First-principles data

With r²SCAN+rVV10, we obtain for the band of the Si-O stretch of OH bonded to Si (mixed with the bend of OH bonded to Si; motion of the slab's own bonds; the higher in wavenumber of 2 such; one mode per cell) at the reacting site before the step O-SiHCl2* + H2O → O-SiHCl(OH)* + HCl (earlier: SiHCl3 binds at O-H and loses Cl as HCl) on SiO2 (amorphous, surface OH: 4.1 nm⁻²) (supercell cross-section 1.5 nm²) (remark: not checked against measurements; one small patch, and a learned potential made the glass) an infrared intensity per cell for polarization perpendicular to the surface of 0.5 km/mol.